Computed values

## Al2Ga2Te2SeS, sheet
r2SCAN meta-GGA results
remark: doubtful
E$_{vac}$ − E$_{CBM}$: 3.85 eV

## Hf$_{2}$LaKO$_{6}$(100) surface in I$\bar{4}$2m, 8.5 Å thick film
DFT (PBEsol) results
E$_{vac}$ − E$_{CBM}$: 2.28 eV

## Mo$_{3}$SeS$_{5}$, 2D form
DFT (PBE) results
remark: doubtful
E$_{vac}$ − E$_{CBM}$: 4.31 eV

## zinc-blende CdS in F-43m, (110) surface, 8.4 Å film
PW91 results
E$_{vac}$ − E$_{CBM}$: 4.39 eV
expt.: CdS (P63mc): electron affinity 4.5 eV (approximate value)

## TiSc$_{2}$SiO$_{7}$(010) surface in Cm, 4.4 Å thick film
DFT (PBE) results
E$_{vac}$ − E$_{CBM}$: 2.15 eV

## BiSbSTe$_{2}$ in R3m, 2D form, 2-layer stack
r²SCAN+rVV10 results
remark: doubtful
E$_{vac}$ − E$_{CBM}$: 4.37 eV

## SnO$_{2}$ in P6$_{3}$mc, 2D form, 1L
r²SCAN+D3(BJ) results
E$_{vac}$ − E$_{CBM}$: 5.34 eV
expt.: SnO2 (P42/mnm): electron affinity 4.5 eV

## Bi2OS2, sheet
r²SCAN+D3(BJ) results
E$_{vac}$ − E$_{CBM}$: 3.93 eV

## BiSbTe in P3m1, (11-20) surface, 6.6 Å film
DFT (PBEsol) results
E$_{vac}$ − E$_{CBM}$: 4.06 eV

## wurtzite CdSe in P63mc, (10-10) surface, 14.9 Å film
rSCAN results
E$_{vac}$ − E$_{CBM}$: 4.54 eV
expt.: CdSe (P63mc): electron affinity 4.95 eV (approximate value)

## B$_{4}$N$_{3}$P(010) surface in Cm, 5.2 Å thick film
DFT (PBEsol) results
E$_{vac}$ − E$_{CBM}$: 4.28 eV

## BiSbSeTe$_{2}$ in R3m, 2D form, 3-layer stack
PBE+D3(BJ) results
remark: doubtful
E$_{vac}$ − E$_{CBM}$: 4.45 eV

## ordered In$_{0.5}$Ga$_{0.5}$As(010) surface in Cm, 6.2 Å thick film
r²SCAN+D3(BJ) results
E$_{vac}$ − E$_{CBM}$: 4.61 eV

## LaNO$_{4}$(110) surface in I4$_{1}$/amd, 7.5 Å thick film
DFT (PBE) results
E$_{vac}$ − E$_{CBM}$: 3.02 eV

## K$_{2}$S(111) surface in Fm$\bar{3}$m, 4.3 Å thick film
DFT-LDA results
E$_{vac}$ − E$_{CBM}$: 0.52 eV

## Ta2O5 in Pmmn, (010) surface, 19.5 Å film
rev-vdW-DF2 results
E$_{vac}$ − E$_{CBM}$: 4.75 eV
expt.: Ta2O5 (phase not stated): electron affinity 3.2 eV